{"compound": "ordered Sn0.5Ge0.5S", "space_group": "R-3m", "method": "PET-MAD-S 1.6 (machine-learned potential)", "Hill shear modulus [GPa]": 32.96, "polycrystalline Young's modulus (Hill) [GPa]": 82.78, "C11 [GPa]": 96.55, "C12 [GPa]": 28.35, "C13 [GPa]": 43.42, "C33 [GPa]": 84.88}
{"compound": "InAuPdSn intermetallic", "space_group": "P3m1", "method": "MACE-MPA-0 (machine-learned potential)", "Hill shear modulus [GPa]": 18.85, "polycrystalline Young's modulus (Hill) [GPa]": 52.34, "C11 [GPa]": 89.93, "C12 [GPa]": 74.31, "C13 [GPa]": 57.50, "C33 [GPa]": 152.0}